crystal & symmetry & system & method & result & experiment \\
\hline
NbW3S8 & Pmm2 & -2.4% uniaxial strain along [001] & DFT (PBE) & density of states within about 0.4 eV of the Fermi level 0.232 states/eV per atom & - \\
CuAu-type In$_{0.5}$Ga$_{0.5}$P & - & - & HSEsol & computed band gap 1.77 eV & In0.5Ga0.5P (alloy): band gap 1.99 eV (13 K, direct) \\
monoclinic GaAl$_2$As$_3$ & Cm, monoclinic & Cm atomic arrangement with 39% mixed pairs & DFT (r2SCAN) & hole mass (harmonic mean over directions) 0.223 m_e & - \\
MgZnTe2 & Pm & - & DFT (LDA) & volume 30.1 Å³/atom & - \\